First-principles data

PBEsol gives Mg4HgSe5 [R-3m] (remark: doubtful: the gap is so narrow that the bands may be inverted) an effective mass of electrons of 0.28 mₑ. HSE06+D3(BJ) predicts that C2H7N3S2 [P-1] has an effective mass of electrons of 1.86 mₑ. PBEsol gives MgInH5 [Immm] an effective mass of electrons of 0.36 mₑ. HLE16 predicts that copper aluminum disulfide [P42/m] has an effective mass of electrons of 0.76 mₑ. When CuAlS2 (I-42d) is measured, the electron mass is 0.12 m_e (single crystal, exciton reflectivity analysis). HSE06 gives Ga3N2P [Cmc21] an effective mass of electrons of 0.18 mₑ. PBEsol predicts that Mg2MnCdSeTe3 [Pm] (remark: not the ground state; doubtful) has an effective mass of electrons of 0.13 mₑ. HSE06 gives Be3Hg3SeTe5 [P3m1] an effective mass of electrons of 0.10 mₑ. WC gives Sc3AlO6 [R3] an effective mass of electrons of 2.33 mₑ. r2SCAN+D3(BJ) gives In7AlP8 [Amm2] an effective mass of electrons of 0.10 mₑ. MS2 predicts that Ba3GeO5 [P-43m] has an effective mass of electrons of 0.42 mₑ. vdW-DF3-opt2 predicts that IGZO [R3m] ((11-20)-plane biaxial strain: +3%) has an effective mass of electrons of 0.17 mₑ. Measurements on unstrained InGaZnO4 (amorphous) find an electron mass of 0.34 m_e. r2SCAN predicts that BeCu2I4 [I-42m] has an effective mass of electrons of 0.26 mₑ. r2SCAN predicts that NaMoIn2F6 [Fm-3m] has an effective mass of electrons of 0.44 mₑ. PBEsol+U gives Mg3ZnHg2S4Se2 [P1] an effective mass of electrons of 0.18 mₑ. PBEsol gives RbBaAs [P-62m] (remark: doubtful: the gap is so narrow that the bands may be inverted) an effective mass of electrons of 0.13 mₑ. LDA predicts that MgTa2O6 [P42/mnm] (-4.5% biaxial strain in the (001) plane) (remark: doubtful) has an effective mass of electrons of 1.09 mₑ. HSE06+D3 predicts that C11H24Cl6Ga2Te2 [P-1] has an effective mass of electrons of 2.15 mₑ. HSE06 predicts that Tl3WO3F3 [R3] (at 2 GPa) has an effective mass of electrons of 0.63 mₑ. r2SCAN gives Li2BaNb2O7 [I4/mmm] (on the lattice of Li2SrNb2O7) an effective mass of electrons of 0.44 mₑ. r2SCAN gives BaAu2O2 [I41/amd] an effective mass of electrons of 0.35 mₑ. r2SCAN gives K2InAsI6 [R3] an effective mass of electrons of 0.14 mₑ. r2SCAN+rVV10 gives C18H10S4 [P-1] (at 8 GPa) an effective mass of electrons of 0.51 mₑ. LMBJ predicts that Al6Si5 [R-3c] has an effective mass of electrons of 0.29 mₑ. LDA predicts that Mg2In2O5 [P63/mmc] has an effective mass of electrons of 0.24 mₑ.